1. rhombohedral Bi₂SnS₄ [R3̄m], Bi-site W: the study of a defect in HSE06 (with r²SCAN+rVV10's lattice and size correction) defect's donor level by HSE06, below the conduction-band bottom 0.14 eV, defect's deepest level by HSE06, from the nearer band edge 0.30 eV
2. 4H-SiC, Si-site S: the study of a defect in HSE06 (with r²SCAN's lattice and size correction) defect's donor level by HSE06, below the conduction-band bottom 0.96 eV, defect's deepest level by HSE06, from the nearer band edge 1.08 eV
3. MgZn2Se3 [Cc], Ge on Mg's site: the study of a defect in HSE06 (with r²SCAN's lattice and size correction) defect's donor level by HSE06, below the conduction-band bottom 1.37 eV, defect's deepest level by HSE06, from the nearer band edge 1.37 eV
4. rhombohedral ScSb₃Te₆ [R3̄m], Sb-site Ti: the study of a defect in HSE06 (with r²SCAN+rVV10's lattice and size correction) defect's donor level by HSE06, below the conduction-band bottom 0.79 eV, defect's acceptor level by HSE06, above the valence-band top 0.88 eV, defect's deepest level by HSE06, from the nearer band edge 0.23 eV
5. trigonal ordered Mg₀.₁₂₅Cd₀.₈₇₅O [P3m1], Mg-site Co: the study of a defect in HSE06 (with r²SCAN's lattice and size correction) defect's donor level by HSE06, below the conduction-band bottom 0.20 eV, defect's deepest level by HSE06, from the nearer band edge 0.20 eV
6. LSO (Lu₂SiO₅), Lu-site Nb: the study of a defect in HSE06 (with r²SCAN's lattice and size correction) defect's donor level by HSE06, below the conduction-band bottom 2.12 eV, defect's acceptor level by HSE06, above the valence-band top 5.90 eV, defect's deepest level by HSE06, from the nearer band edge 2.97 eV
7. InAl3P4 [P-43m], Si on P's site: the study of a defect in HSE06 (in r²SCAN's lattice) defect's donor level by HSE06, below the conduction-band bottom 2.21 eV, defect's acceptor level by HSE06, above the valence-band top 0.72 eV, defect's deepest level by HSE06, from the nearer band edge 0.72 eV
8. triclinic Er₄Zr₃O₁₂ [P1̄], native Zr interstitial: the study of a defect in HSE06 (with r²SCAN's lattice and size correction) (remark: 4f levels left out) defect's donor level by HSE06, below the conduction-band bottom 0.91 eV, defect's acceptor level by HSE06, above the valence-band top 4.97 eV, defect's deepest level by HSE06, from the nearer band edge 1.92 eV
9. orthorhombic SrCaMgP₂ [Cmc2₁], N at an interstitial site: the study of a defect in HSE06 (with r²SCAN+rVV10's lattice and size correction) defect's donor level by HSE06, below the conduction-band bottom 1.56 eV, defect's acceptor level by HSE06, above the valence-band top 0.70 eV, defect's deepest level by HSE06, from the nearer band edge 0.70 eV
10. tetragonal Ag₂MgGeO₄ [I4̄], Cu at an interstitial site: a hydrogen-like model (on r²SCAN's band mass) (remark: a hydrogen-like estimate) defect's donor level by HSE06, below the conduction-band bottom 0.05 eV
11. rhombohedral HgCdTeS [R3m], native Cd interstitial: a hydrogen-like model (on r²SCAN+rVV10's band mass) (remark: a hydrogen-like estimate) defect's donor level by HSE06, below the conduction-band bottom 0.01 eV, defect's deepest level by HSE06, from the nearer band edge 0.03 eV
12. monoclinic ordered Sc₀.₁₂₅Ga₀.₈₇₅N [Cm], Sc-site Sn: a hydrogen-like model (on r²SCAN's band mass) (remark: a hydrogen-like estimate) defect's donor level by HSE06, below the conduction-band bottom 0.03 eV, defect's deepest level by HSE06, from the nearer band edge 0.03 eV
13. R-Nb₂O₅, native O interstitial: the study of a defect in HSE06 (with r²SCAN's lattice and size correction) defect's donor level by HSE06, below the conduction-band bottom 2.70 eV, defect's acceptor level by HSE06, above the valence-band top 2.12 eV, defect's deepest level by HSE06, from the nearer band edge 1.70 eV
14. rhombohedral CsPrSe₂ [R3̄m], F at an interstitial site: the study of a defect in HSE06 (with r²SCAN+rVV10's lattice and size correction) (remark: 4f levels left out) defect's donor level by HSE06, below the conduction-band bottom 2.09 eV, defect's acceptor level by HSE06, above the valence-band top 0.53 eV, defect's deepest level by HSE06, from the nearer band edge 0.53 eV
15. trigonal K₂PtC₂ [P3̄m1], H at an interstitial site: the study of a defect in HSE06 (with r²SCAN+rVV10's lattice and size correction) defect's donor level by HSE06, below the conduction-band bottom 1.16 eV, defect's deepest level by HSE06, from the nearer band edge 0.54 eV, formation energy of interstitial H⁺ at the valence-band top, from H2 gas, by HSE06 0.95 eV
16. orthorhombic Cu₃PSe₂S₂ [Pmn2₁], P-site Ru: the study of a defect in HSE06 (in r²SCAN's lattice) defect's donor level by HSE06, below the conduction-band bottom 1.72 eV, defect's acceptor level by HSE06, above the valence-band top 0.69 eV, defect's deepest level by HSE06, from the nearer band edge 0.69 eV
17. orthorhombic Sr₅W₃O₁₄ [Aea2], Sr-site Y: the study of a defect in HSE06 (with r²SCAN's lattice and size correction) defect's donor level by HSE06, below the conduction-band bottom 0.64 eV, defect's deepest level by HSE06, from the nearer band edge 0.64 eV
18. TiS2 [R-3m], interstitial Ti: a hydrogen-like model (on r²SCAN+rVV10's band mass) (remark: a hydrogen-like estimate) defect's donor level by HSE06, below the conduction-band bottom 0.00 eV, defect's deepest level by HSE06, from the nearer band edge 0.06 eV
19. Bi2O2S [Pnnm], Cl on O's site: a hydrogen-like model (on r²SCAN's band mass) (remark: a hydrogen-like estimate) defect's donor level by HSE06, below the conduction-band bottom 0.00 eV, defect's deepest level by HSE06, from the nearer band edge 0.00 eV
20. wurtzite ZnO, Zn-site Ga: a hydrogen-like model (on r²SCAN's band mass) (remark: a hydrogen-like estimate) defect's donor level by HSE06, below the conduction-band bottom 0.03 eV, defect's deepest level by HSE06, from the nearer band edge 0.03 eV
21. Bi7Ta3O18 [P1], Mo on Ta's site: the study of a defect in HSE06 (with r²SCAN's lattice and size correction) defect's donor level by HSE06, below the conduction-band bottom 1.55 eV, defect's acceptor level by HSE06, above the valence-band top 2.76 eV, defect's deepest level by HSE06, from the nearer band edge 1.55 eV
22. tetragonal ZnBeTe₂ [P4̄m2], Be-site Bi: the study of a defect in HSE06 (with r²SCAN+rVV10's lattice and size correction) defect's donor level by HSE06, below the conduction-band bottom 1.02 eV, defect's acceptor level by HSE06, above the valence-band top 1.80 eV, defect's deepest level by HSE06, from the nearer band edge 1.02 eV
23. Hf3ZrO8 [P1], Ta on Hf's site: the study of a defect in HSE06 (with r²SCAN's lattice and size correction) defect's donor level by HSE06, below the conduction-band bottom 1.23 eV, defect's acceptor level by HSE06, above the valence-band top 5.05 eV, defect's deepest level by HSE06, from the nearer band edge 1.23 eV
24. hilgenstockite (Ca₄O(PO₄)₂), P-site Cr: the study of a defect in HSE06 (with r²SCAN's lattice and size correction) defect's donor level by HSE06, below the conduction-band bottom 4.54 eV, defect's acceptor level by HSE06, above the valence-band top 2.74 eV, defect's deepest level by HSE06, from the nearer band edge 2.74 eV
25. orthorhombic GeS [Pnma], Al on Ge's site: the study of a defect in HSE06 (with r²SCAN+rVV10's lattice and size correction) defect's donor level by HSE06, below the conduction-band bottom 0.89 eV, defect's acceptor level by HSE06, above the valence-band top 0.94 eV, defect's deepest level by HSE06, from the nearer band edge 0.80 eV
26. orthorhombic-II HfO₂, Hf-site As: the study of a defect in HSE06 (with r²SCAN's lattice and size correction) defect's donor level by HSE06, below the conduction-band bottom 3.25 eV, defect's acceptor level by HSE06, above the valence-band top 1.75 eV, defect's deepest level by HSE06, from the nearer band edge 1.75 eV
27. tetragonal Ba₄Bi₂O [I4mm], Ba-site Sc: a hydrogen-like model (on r²SCAN+rVV10's band mass) (remark: a hydrogen-like estimate) defect's donor level by HSE06, below the conduction-band bottom 0.01 eV, defect's deepest level by HSE06, from the nearer band edge 0.01 eV
28. InSbSe3 [Pnma], Cl on Se's site: the study of a defect in HSE06 (with r²SCAN's lattice and size correction) defect's donor level by HSE06, below the conduction-band bottom 0.25 eV, defect's acceptor level by HSE06, above the valence-band top 1.47 eV, defect's deepest level by HSE06, from the nearer band edge 0.25 eV
29. rhombohedral ZrSnO₃ [R3̄], Sn-site vanadium: the study of a defect in HSE06 (with r²SCAN+rVV10's lattice and size correction) defect's donor level by HSE06, below the conduction-band bottom 1.60 eV, defect's acceptor level by HSE06, above the valence-band top 2.72 eV, defect's deepest level by HSE06, from the nearer band edge 1.38 eV
30. InTa3O9 [P21/m], Zr on In's site: the study of a defect in HSE06 (with r²SCAN's lattice and size correction) defect's donor level by HSE06, below the conduction-band bottom 0.05 eV, defect's deepest level by HSE06, from the nearer band edge 0.05 eV
31. Bi2O3 [P-421c], Mn on Bi's site: the study of a defect in HSE06 (with r²SCAN's lattice and size correction) defect's donor level by HSE06, below the conduction-band bottom 1.44 eV, defect's acceptor level by HSE06, above the valence-band top 1.80 eV, defect's deepest level by HSE06, from the nearer band edge 1.32 eV
32. rhombohedral Sc₂O₃ [R3̄c], Sc-site vanadium: the study of a defect in HSE06 (with r²SCAN's lattice and size correction) defect's donor level by HSE06, below the conduction-band bottom 3.24 eV, defect's acceptor level by HSE06, above the valence-band top 4.26 eV, defect's deepest level by HSE06, from the nearer band edge 2.79 eV